Sn2GeSi (P-4m2); GFN1-xTB (tight binding); bulk modulus K: 66 GPa
Hg4TeS3 (P-43m); PET-OMat-S+D3(BJ) (machine-learned potential); bulk modulus K: 50 GPa
Fe2CoPt3Ni2 (R3m); PET-OMat-S (machine-learned potential); bulk modulus K: 202 GPa
Mg4I3Br5 (Cm); PBE+D3(BJ); bulk modulus K: 18 GPa
IrCuAl4 (R-3m); PET-OMAD-S (machine-learned potential); bulk modulus K: 108 GPa
Li3Al2GaS6 (C2); PBE+D3(BJ); bulk modulus K: 29 GPa
NiPtCo2Al8 (P422); MACE-MPA-0 (machine-learned potential); bulk modulus K: 116 GPa
ZnO (F-43m); r2SCAN meta-GGA; bulk modulus K: 150 GPa; vs lab value: ZnO (P63mc): bulk modulus = 139.9 GPa (ultrasonics)